According to derived from Berry phases for the Born charges (r²SCAN+rVV10), Mn₆Sb₂S₉ (P3̄1m) has a mean Born charge of Sb of 5.45 e.